## MgHg3S4 (P3m1)
vdW-DF-cx results
volume: 24.8 Å³ per atom

## Ge2SSe3 (Cm)
r2SCAN+D3(BJ) results
formation energy: -0.31 eV per atom

## CuPd5As (P4/mmm)
GGA-PBEsol results
phonon-limited resistivity at 300 K: 9.0 μΩ cm

## NbMoCuAl5 (Pmm2)
TPSS results
density of states within about 0.2 eV of the Fermi level: 0.329 states/eV per atom

## RhNiAl2 (Cmmm)
optPBE-vdW results
remark: without LO-TO splitting
highest zone-center phonon: 340 cm⁻¹

## CdMgSSe (Pm)
GGA-PBEsol results
electron effective mass: 0.17 electron masses

## KSrZr2O6 (P4/mmm)
r²SCAN results
density of states within about 0.2 eV of the Fermi level: 0.553 states/eV per atom

## RbKAg2Se2 (P4mm)
GGA-PBEsol results
bulk modulus: 27 GPa